{"formula": "thortveitite-type In2Si2O7", "case": "yttrium substituting for indium (Y_In), 1/8 substitution", "xc": "BLYP", "remark": "doubtful: it includes the strain energy of another functional's geometry", "substitutional energy [eV]": -6.38}
{"formula": "yttrium nickel copper phosphide (Y2Ni4CuP3)", "sg": "P-4m2, No. 115", "case": "neutral phosphorus vacancy defect (v_P) (4-fold site), 40-site supercell", "xc": "DFT (PBEsol)", "density of states N(E) averaged over approximately E_F ± 0.4 eV [states/eV per atom]": 0.592}
{"formula": "Zr4Ti7VMo4", "sg": "I4/mmm", "case": "middle pair", "xc": "r2SCAN+D3(BJ)-ATM+SOC", "density of states N(E) averaged over approximately E_F ± 0.4 eV [states/eV per atom]": 1.321}
{"formula": "AlAsSe3", "sg": "C2/m", "case": "neutral Al-on-As antisite, 30-atom cell", "xc": "HSE06+D3(BJ)", "computed maximum gap around the Fermi energy [eV]": 1.646, "computed HOMO-LUMO gap [eV]": 1.646}
{"formula": "BaSrMgGa2As4", "sg": "Cm, No. 8", "xc": "OFR2", "remark": "doubtful: it includes the strain energy of another functional's geometry", "excess enthalpy over a mechanical mixture of C2/m Sr2MgGa2As4 and C2/m Ba2MgGa2As4 [meV per atom]": 3.537}
{"formula": "iron copper oxide (FeCuO)", "sg": "P4/nmm, No. 129", "case": "ultrathin sheet, N = 2 layers", "xc": "HISS", "remark": "not the ground state; doubtful: this k-mesh is coarse for a metal", "vacuum work function [eV]": 4.44}
{"formula": "Ba8Sr6Ir", "sg": "R-3", "xc": "HSE06 hybrid DFT", "density of states N(E) averaged over approximately E_F ± 0.4 eV [states/eV per atom]": 1.013}
{"formula": "auricupride (AuCu3)", "case": "antimony substituting for copper (Sb_Cu), 1/24 substitution", "xc": "r2SCAN+SOC", "density of states N(E) averaged over approximately E_F ± 0.4 eV [states/eV per atom]": 0.281}
{"formula": "Pt4Ni3PdAu4Ga4", "sg": "I4mm, No. 107", "xc": "DFT-LDA", "density of states N(E) averaged over approximately E_F ± 0.4 eV [states/eV per atom]": 0.363}
{"formula": "Ra2SrPo3", "sg": "P-3m1, No. 164", "case": "(10-10) face, slab thickness = 4.4 Å", "xc": "HISS", "ionization energy [eV]": 4.79}
{"formula": "Cu2ZnSiS3Te", "sg": "Cm, No. 8", "case": "(0 1 0) face, slab thickness = 3.8 Å", "xc": "DFT-LDA", "computed band-gap energy [eV]": 1.68}
{"formula": "Hf2Pt4Se8TeS3", "sg": "P1, No. 1", "xc": "rev-vdW-DF2", "hole eff. mass (directional harmonic avg.) [m_0]": 0.866}